| compound | space group | case | functional | remark | result |
|---|---|---|---|---|---|
| m-hafnium oxide | - | W–vacancy defect pair (W_Hf–V_O), charge -2, spin 1, on the O site with 3 Hf at a mean 2.08 Å, about C1 symmetry, nucleus: O with 2 Hf at 2.03 to 2.14 Å and 1 W at 2.06 Å, 2.06 Å from the atom with the most spin | r2SCAN on HSE06 geometries | the ground state is unsure | quadrupole coupling eQVzz/h of ¹⁷O -2.07 MHz; net spin on the atom (in its Voronoi cell) 0.123 electrons |
| 4H-silicon carbide | P63mc | B–Ge defect pair (B_C–Ge_Si), 4H polytype, charge 0, spin 1/2, on the hexagonal site of Si and the quasi-cubic site of C, about C1 symmetry, nucleus: B with 3 Si at 1.91 to 1.98 Å and 1 Ge at 2.01 Å, part of the defect and with the most spin | HSE | in a test radical the isotropic part was over 25% off the all-electron value | principal ¹¹B hyperfine value (smallest in size) -12.0 MHz; principal ¹¹B hyperfine value (middle in size) -12.7 MHz; principal ¹¹B hyperfine value (largest in size) 53.6 MHz; core-polarization part of the isotropic ¹¹B hyperfine coupling -28.6 MHz |
| reaction Pt(CH3)2(CO)2* → Pt(CH3)2(CO)* + CO* on Si-terminated PtSi(011) (axes b < a < c) precovered with 2.5 H per nm² | - | lateral cell area: 1.58 nm² | optB88-vdW//rev-vdW-DF2 | the same calculation in rev-vdW-DF2 missed its lab check on clean surfaces' barriers; it may split as it lands; only an estimate, as no saddle converged | activation barrier from the adsorbed reactant 0.49 eV |
| Al(C2H5)3(ads) → Al(C2H5)2(ads) + C2H5(ads) on Al3Ta(110) (Al termination, Ta precoverage 17.9 nm⁻²) | - | lateral cell area: 1.4 nm² | harmonic transition-state theory on rev-vdW-DF2 | this method missed its lab check on clean surfaces' barriers; an adsorbed state may be short-lived; it may split as it lands; no saddle, as the path falls straight to the products; may be too fast, as any rise to the separated fragments isn't counted | log10 of the forward rate constant in s⁻¹ (200 °C) 13.0; log10 of the forward rate constant in s⁻¹ (300 °C) 13.1; log10 of the forward rate constant in s⁻¹ (400 °C) 13.1 |
| ferroelectric o-phase (Pca21) Hf0.5Zr0.5O2 (001) layer between two grounded O-terminated RuO2 (100) contacts | - | 8 cation planes thick, ordered alloy, rutile RuO2 strained to fit the film, abrupt single-domain model, polarization counted from cubic fluorite, with 1/2 O removed and 1/2 F added for each outermost cation at its top interface | TASK on r2SCAN+rVV10 geometries | not checked against measurements; an electrode reconstructed; sensitive to spin | difference between the polarities in the two interfaces' mean electron barrier (polarized up minus down) 0.34 eV |
| zincblende cadmium telluride | F-43m | Cl–vacancy defect pair (Cl_Te–V_Cd), charge -1, atom: Cl with 3 Cd at 2.74 Å, part of the defect | r2SCAN ΔSCF | such values missed their lab check, which had only other elements | core-level Cl 2p binding-energy shift (relative to Cl on Te's site at charge +1) -0.54 eV; initial-state part of the Cl 2p shift (relative to Cl on Te's site at charge +1) -0.66 eV; final-state (screening) part of the Cl 2p shift (relative to Cl on Te's site at charge +1) 0.12 eV |
| BiSbTe3 | P2/m | Ru on Bi's site, an ordered alloy, with the pure elements as reservoirs | HSE | an unsure finite-size correction; a hybrid suits this metal reservoir poorly; not checked against measurements | formation energy with Fermi level in mid gap 0.35 eV; most stable charge with Fermi level in mid gap -1 e; formation energy with Fermi level at valence band top (charge 0) 0.63 eV; formation energy with Fermi level at valence band top (charge -1) 0.66 eV |
| amorphous Si3N4 surface terminated with 4.3 NH2 and 4.3 NH groups per nm² | - | gain peak (mostly the antisymmetric N-C stretch of CH3 bonded to N) in the infrared difference spectrum (after less before, reacting groups only, field normal to the surface, 20 cm-1 line width) of the step N-H* + Hf(NMe2)4 → N-Hf(NMe2)3* + HNMe2, A_cell = 1.2 nm² | r2SCAN+rVV10 | not checked against measurements; one small patch, and a learned potential made the glass; the product may have lower forms | infrared intensity gained (per cell, as that of one line of the same height) 9.2 km/mol |
| clean InN (10-10) facet | - | neutral Sb atom on N's site, lateral cell area of 1.61 nm² | HSE06-D3(BJ)//r2SCAN+rVV10 | r2SCAN+rVV10 missed its lab check; includes a rearrangement of the surface | segregation energy from the sixth atomic layer to the third atomic layer (negative if favourable) -0.49 eV |
| LaF3(0001) slab | - | ligand transfer F* + AlCl(CH3)2 → Cl* + AlF(CH3)2, which hands Cl to a top La atom (originally bonded to 9 F; already with 2 Cl in place of as many F), A = 1.33 nm² per surface cell | HSE06-D3(BJ)//r2SCAN+rVV10 | r2SCAN+rVV10 missed its lab check on barriers; a higher saddle may lie on the way; a lower path may exist; the saddle may be that of another motion | activation barrier (from the adsorbed state) 0.62 eV; transition-state energy (relative to the separated reactants) -1.34 eV; reverse barrier (from the adsorbed products) 1.08 eV |
| bare GaAs(111)B surface in its (2×2) phase | - | reaction Si2H6(g) → SiH3* + SiH3* (dissociative adsorption) at two atoms of one trimer (bare As and bare As), lateral cell area of 1.66 nm² | transition-state theory on r2SCAN+rVV10 | this method missed its lab check on barriers | log10 of the rate of crossing the barrier in s⁻¹ (from the gas at 1 Torr, per free site, 400 °C) -9.5; log10 of the rate of crossing the barrier in s⁻¹ (from the gas at 1 Torr, per free site, 550 °C) -7.3; log10 of the rate of crossing the barrier in s⁻¹ (from the gas at 1 Torr, per free site, 700 °C) -5.7; log10 of the rate constant of crossing the barrier in s⁻¹ (from the adsorbed state, 400 °C) -1.7; log10 of the rate constant of crossing the barrier in s⁻¹ (from the adsorbed state, 550 °C) 0.9; log10 of the rate constant of crossing the barrier in s⁻¹ (from the adsorbed state, 700 °C) 2.7 |
| ditantalum nitride | P-3m1 | free-standing (01-11) nanofilm (thickness 1.17 nm), 15-atomic-layer slab, Ta-terminated on both sides, unrelaxed spacing of 0.18 Å to the subsurface N layer, T = 300 K, transport along [2-1-10], projected onto atomic spheres | r²SCAN | - | share of the ballistic conductance (layer 1 from the top, Ta) 9.9 %; share of the ballistic conductance (layer 2 from the top, N) 1.1 %; share of the ballistic conductance (layer 3 from the top, Ta) 7.5 %; share of the ballistic conductance (layer 4 from the top, Ta) 11.9 %; share of the ballistic conductance (layer 5 from the top, N) 1.2 %; share of the ballistic conductance (layer 6 from the top, Ta) 9.0 % |
| In-Ga-O in the amorphous phase (In:Ga at. ratio 1:1) | - | In atom (bonded to 5 O; 3.54 Å from the defect) at interstitial H (charge +1; as a hydroxyl; nearest metals Ga at 2.4 Å, Ga at 2.5 Å, Ga at 2.5 Å, Ga at 2.6 Å and In at 3.2 Å) | r²SCAN | not checked against measurements; a learned potential made the glass; without the cell's charged background, about 0.2 eV higher per unit of positive charge; with the core hole its sign may differ | initial-state In 1s binding-energy shift (relative to its element's mean in the defect-free film) 0.08 eV; initial-state In 1s binding-energy shift (relative to the same atom without the defect) 0.04 eV |
| GaN (wurtzite), Be content 16.7% and Ge content 16.7% of cation sites | - | stress-free, Ga32Be8Ge8N48 SQS supercell, one configuration, monodomain | r2SCAN+rVV10 | not checked against measurements | elastic constant C11 367 GPa; elastic constant C12 126 GPa; elastic constant C13 92 GPa; elastic constant C33 404 GPa; elastic constant C44 103 GPa |
| Ga_Si defect near the interface between amorphous SiO2 and the amorphous InGaZnO4 beneath it | - | within a-SiO2, 5.7 Å beyond interface 1, first shell of 4 O | HISS | one site in one model; involves a charge at which the stack's own anions bond to each other; the same calculation in HSE06 missed its lab check | transition level above valence band of amorphous InGaZnO4 (+1/0) 0.52 eV |
| surface reaction Al(CH3CH(CH2)CH3)Cl(ads) → AlCl(ads) + CH3CH(CH2)CH3(ads) on aluminum-terminated NiAl(100) | - | - | harmonic transition-state theory on rev-vdW-DF2 | this method missed its lab check on barriers; the saddle has no imaginary mode on a rigid slab; the barrier may be too low, as DFT didn't follow the whole path | log10 of the forward rate constant in s⁻¹ (200 °C) 9.5; log10 of the forward rate constant in s⁻¹ (300 °C) 10.0; log10 of the forward rate constant in s⁻¹ (400 °C) 10.4; log10 of the backward rate constant in s⁻¹ (300 °C, per site at unit coverages) 5.0 |